Calculated properties

HSE06 run on c-elemental silicon, oxygen interstitial adjacent to a monovacancy, charge +1, spin 1/2, about C2v symmetry, nucleus: Si with 4 Si at 2.35 to 2.38 Å, 3.63 Å from the atom with the most spin, mean of 2 alike (remark: the isotropic part lacks core polarization) finished: isotropic hyperfine interaction with the ²⁹Si nucleus = -20.1 MHz, ²⁹Si anisotropic HFCC A_aniso (A∥ = A_iso + 2A_aniso) = -1.76 MHz
PBEsol on HSE06 geometries run on 3C-carborundum, fluorine substitutional on carbon, 3C polytype, charge +2, spin 1/2, about C3v symmetry, nucleus: Si with 1 F at 1.82 Å and 3 C at 1.83 Å, 3.54 Å from the atom with the most spin (remark: probably depends on the cell's size; the isotropic part lacks core polarization) finished: isotropic hyperfine interaction with the ²⁹Si nucleus = -6.33 MHz, ²⁹Si anisotropic HFCC A_aniso (A∥ = A_iso + 2A_aniso) = -5.16 MHz
DD-PBE0 on HSE06 geometries run on β-trisilicon tetranitride, oxygen interstitial adjacent to a vacancy on the silicon sublattice, charge -3, spin 1/2, about Cs symmetry, nucleus: Si with 4 N at 1.62 to 1.79 Å, 4.82 Å from the atom with the most spin (remark: the isotropic part lacks core polarization) finished: isotropic hyperfine interaction with the ²⁹Si nucleus = -2.37 MHz, ²⁹Si anisotropic HFCC A_aniso (A∥ = A_iso + 2A_aniso) = -0.28 MHz
HSE06 run on α-quartz silicon(IV) oxide (P3_221), nitrogen interstitial, charge -2, spin 1/2, about C1 symmetry, nucleus: Si with 4 O at 1.68 to 1.76 Å and 1 N at 1.73 Å, 1.73 Å from the atom with the most spin (remark: this charge is never the stable one; the isotropic part lacks core polarization) finished: isotropic hyperfine interaction with the ²⁹Si nucleus = 34.5 MHz, ²⁹Si anisotropic HFCC A_aniso (A∥ = A_iso + 2A_aniso) = -3.75 MHz